Simulation summary

1. 5-layer stack of BN in Ab Bc Ca Bc Cb stacking, stacking listed bottom to top, anions in uppercase: HSE06 on r2SCAN+rVV10 geometries (remark: not checked against measurements) difference in mean electrostatic potential at the atomic sites (layer 2 minus layer 1, counted from the bottom) 133.5 mV, difference in mean electrostatic potential at the atomic sites (layer 3 minus layer 2, counted from the bottom) 114.9 mV, difference in mean electrostatic potential at the atomic sites (layer 4 minus layer 3, counted from the bottom) -112.7 mV, difference in mean electrostatic potential at the atomic sites (layer 5 minus layer 4, counted from the bottom) -22.9 mV